Calculated properties

silicon (001) (clean, 2x1 reconstruction), band of the bend of SiH bonded to Ge and two Si (2 modes per cell) at the reacting site after the step SiH2Cl2(g) → SiHCl2* + H* (at the two atoms of one dimer (bare Si and bare Ge)), A_cell = 2.4 nm²; rev-vdW-DF2 (remark: the product may have lower forms); intensity-weighted centroid of the harmonic frequencies: 591 cm⁻¹